* PtCuBiS₃ (P2₁2₁2₁, No. 19): r2SCAN meta-GGA main component Vzz of the EFG tensor at Bi -34.0 ×10²¹ V/m², quadrupole asymmetry parameter for bismuth 0.70, abs(CQ) for Bi 346 MHz, highest Bi NQR frequency 55.4 MHz, main component Vzz of the EFG tensor at Cu 1.93 ×10²¹ V/m², quadrupole asymmetry parameter for copper 0.16
* LaCN₂Cl (P2₁/m, No. 11): r2SCAN meta-GGA effective hole mass along a direction 5° from the a axis 2.0 m₀, hole effective mass along the b axis 6.3 m₀, hole mass 5° off the ab-plane normal 20 m₀
* SnRh₃B (R-3m, No. 166): r2SCAN meta-GGA ωp 2.89 eV, rms electron group velocity at EF 2.71 ×10⁵ m/s, ρ·λ 17.8 ×10⁻¹⁶ Ω m², smallest principal plasma frequency 2.63 eV, maximum plasma frequency 3.35 eV, product of bulk resistivity and mean free path (ρ0λ) along the optimal axis 14.4 ×10⁻¹⁶ Ω m²
* Tl₂NiC₄N₄ (P2₁/c, No. 14): r2SCAN meta-GGA enthalpy of formation 0.21 eV/atom
* WOI₂Br₂ (C2/m, No. 12): HSE06 hybrid DFT theoretical band-gap energy 0.31 eV
* Sn₃Ni₄MgSr₂ (P-4m2, No. 115): r2SCAN meta-GGA g(EF) 0.65 per eV per atom
* WAl₂O₆ (P4₂/mnm, No. 136): r2SCAN meta-GGA pressure coefficient of the band gap dE_g/dP 0.1 meV/GPa, theoretical band gap volume deformation potential -0.02 eV, theoretical aV (lowest direct gap) -0.02 eV, B 240 GPa
* Zn₇Ag₅ (C2/m, No. 12): r2SCAN meta-GGA real part ε1 of the complex permittivity for 633 nm light -15, optical dielectric constant (imaginary part, 633 nm) 15